Computed values

1. Zn₃SeS₂ in Cc, No. 9: r2SCAN stiffness matrix element C46 -12.5 GPa
2. LaRhCuAl5 in Imm2: r2SCAN stiffness matrix element C11 172 GPa, stiffness matrix element C12 70.1 GPa, stiffness matrix element C13 47.7 GPa, stiffness matrix element C22 182 GPa, stiffness matrix element C23 74.7 GPa, stiffness matrix element C33 161 GPa
3. Ag₃Sc₃HfSe₈ in R3̄m, No. 166: r2SCAN stiffness matrix element C11 113 GPa, stiffness matrix element C12 37.3 GPa, stiffness matrix element C13 39.3 GPa, stiffness matrix element C33 74.3 GPa, stiffness matrix element C44 5.9 GPa, stiffness matrix element C14 -3.1 GPa
4. Y₄PTe₂S in P2/m, No. 10: r²SCAN+rVV10 stiffness matrix element C44 64.6 GPa, stiffness matrix element C55 64.3 GPa, stiffness matrix element C66 52.4 GPa, stiffness matrix element C15 -24.0 GPa, stiffness matrix element C25 23.5 GPa, stiffness matrix element C35 -0.2 GPa
5. La₂SbO₂ in I4/mmm, No. 139: r2SCAN stiffness matrix element C11 119 GPa, stiffness matrix element C12 55.7 GPa, stiffness matrix element C13 39.3 GPa, stiffness matrix element C33 102 GPa, stiffness matrix element C44 24.6 GPa, stiffness matrix element C66 49.7 GPa
6. FeCo4Ni4 in I4/mmm: r2SCAN stiffness matrix element C11 384 GPa, stiffness matrix element C12 91.9 GPa, stiffness matrix element C13 183 GPa, stiffness matrix element C33 266 GPa, stiffness matrix element C44 138 GPa, stiffness matrix element C66 31.8 GPa
7. AgMgO₂ in Cmmm, No. 65: r2SCAN stiffness matrix element C44 65.2 GPa, stiffness matrix element C55 24.0 GPa, stiffness matrix element C66 18.8 GPa
8. C20H18N2O6 in P-1: r²SCAN+rVV10 stiffness matrix element C44 19.6 GPa, stiffness matrix element C55 6.9 GPa, stiffness matrix element C66 7.9 GPa, stiffness matrix element C14 -1.4 GPa, stiffness matrix element C15 0.0 GPa, stiffness matrix element C16 -2.1 GPa
9. Sc₅TaRh₆ in Cmmm, No. 65: r2SCAN stiffness matrix element C44 59.4 GPa, stiffness matrix element C55 59.6 GPa, stiffness matrix element C66 11.8 GPa
10. InVTe₂O₈ in P2₁/c, No. 14: r²SCAN+rVV10 stiffness matrix element C11 71.7 GPa, stiffness matrix element C12 26.9 GPa, stiffness matrix element C13 32.4 GPa, stiffness matrix element C22 100 GPa, stiffness matrix element C23 47.9 GPa, stiffness matrix element C33 98.1 GPa
11. K3H5P4O14 in C2/c: r2SCAN stiffness matrix element C11 39.3 GPa, stiffness matrix element C12 6.8 GPa, stiffness matrix element C13 23.3 GPa, stiffness matrix element C22 50.8 GPa, stiffness matrix element C23 11.5 GPa, stiffness matrix element C33 48.7 GPa
12. Ca[B(OH)4]2·2H2O in P2/c: r²SCAN+rVV10 stiffness matrix element C44 33.8 GPa, stiffness matrix element C55 13.8 GPa, stiffness matrix element C66 12.7 GPa, stiffness matrix element C15 -1.7 GPa, stiffness matrix element C25 -7.6 GPa, stiffness matrix element C35 -3.1 GPa
13. C₁₀H₆CuN₆O₈ in P1̄, No. 2: r²SCAN+rVV10 stiffness matrix element C11 25.1 GPa, stiffness matrix element C12 14.6 GPa, stiffness matrix element C13 14.5 GPa, stiffness matrix element C22 56.0 GPa, stiffness matrix element C23 10.8 GPa, stiffness matrix element C33 45.5 GPa
14. CaAu₇Zn₅ in Imm2, No. 44: r2SCAN stiffness matrix element C11 145 GPa, stiffness matrix element C12 83.0 GPa, stiffness matrix element C13 83.3 GPa, stiffness matrix element C22 158 GPa, stiffness matrix element C23 96.3 GPa, stiffness matrix element C33 192 GPa
15. Sc₂Pd₃Ge₂ in C2/m, No. 12: r2SCAN stiffness matrix element C11 199 GPa, stiffness matrix element C12 86.7 GPa, stiffness matrix element C13 83.3 GPa, stiffness matrix element C22 176 GPa, stiffness matrix element C23 115 GPa, stiffness matrix element C33 173 GPa
16. Hf₄AuSnN₂ in P6̄m2, No. 187: r2SCAN stiffness matrix element C11 279 GPa, stiffness matrix element C12 106 GPa, stiffness matrix element C13 130 GPa, stiffness matrix element C33 298 GPa, stiffness matrix element C44 99.7 GPa
17. La₃InO₃ in C2/m, No. 12: r2SCAN stiffness matrix element C44 34.3 GPa, stiffness matrix element C55 37.0 GPa, stiffness matrix element C66 38.9 GPa, stiffness matrix element C15 5.7 GPa, stiffness matrix element C25 -6.2 GPa, stiffness matrix element C35 -3.9 GPa
18. ZnInGaSeS₃ in P1, No. 1: r2SCAN stiffness matrix element C44 36.0 GPa, stiffness matrix element C55 35.5 GPa, stiffness matrix element C66 32.0 GPa, stiffness matrix element C14 -0.1 GPa, stiffness matrix element C15 -2.9 GPa, stiffness matrix element C16 1.4 GPa
19. Y3MgSc3S8 in R-3m: r2SCAN stiffness matrix element C11 159 GPa, stiffness matrix element C12 45.0 GPa, stiffness matrix element C13 61.7 GPa, stiffness matrix element C33 147 GPa, stiffness matrix element C44 73.8 GPa, stiffness matrix element C14 -22.3 GPa
20. quadruple perovskite SmCu₃Mn₄O₁₂: r²SCAN+U stiffness matrix element C11 354 GPa, stiffness matrix element C12 150 GPa, stiffness matrix element C44 114 GPa
21. BaSrFeO₄ in Cmcm, No. 63: r²SCAN+U stiffness matrix element C11 215 GPa, stiffness matrix element C12 73.3 GPa, stiffness matrix element C13 48.4 GPa, stiffness matrix element C22 184 GPa, stiffness matrix element C23 71.9 GPa, stiffness matrix element C33 214 GPa
22. C13H12MnN8 in P-1: r²SCAN+rVV10 stiffness matrix element C45 0.2 GPa, stiffness matrix element C46 2.2 GPa, stiffness matrix element C56 0.1 GPa
23. C₁₀H₁₀Ag₃N₃O₁₂S₂ in Pc, No. 7: r²SCAN+rVV10 stiffness matrix element C46 0.4 GPa
24. Mn₂Se₃ in C2/m, No. 12: r2SCAN stiffness matrix element C46 3.3 GPa
25. YScW₂N₆ in C2/c, No. 15: r2SCAN stiffness matrix element C46 -14.5 GPa
26. Ta₂VW in Fm3̄m, No. 225: r2SCAN stiffness matrix element C11 326 GPa, stiffness matrix element C12 142 GPa, stiffness matrix element C44 82.7 GPa
27. yavapaiite-type SrGe(PO₄)₂ in C2/m, No. 12: r2SCAN stiffness matrix element C46 -12.2 GPa
28. TiPtSi in Pnma, No. 62: r2SCAN stiffness matrix element C11 306 GPa, stiffness matrix element C12 147 GPa, stiffness matrix element C13 129 GPa, stiffness matrix element C22 307 GPa, stiffness matrix element C23 150 GPa, stiffness matrix element C33 381 GPa
29. ScNiGa4 in Cmcm: r2SCAN stiffness matrix element C44 48.3 GPa, stiffness matrix element C55 65.4 GPa, stiffness matrix element C66 47.2 GPa
30. La₃FeO₇ in Cmcm, No. 63: r²SCAN+U stiffness matrix element C44 49.1 GPa, stiffness matrix element C55 57.0 GPa, stiffness matrix element C66 52.6 GPa
31. Li7NbO6 in R3: r2SCAN stiffness matrix element C15 12.2 GPa
32. vanadium diantimonide in C2/m, No. 12: r2SCAN stiffness matrix element C44 93.3 GPa, stiffness matrix element C55 66.4 GPa, stiffness matrix element C66 61.5 GPa, stiffness matrix element C15 5.4 GPa, stiffness matrix element C25 14.4 GPa, stiffness matrix element C35 -14.1 GPa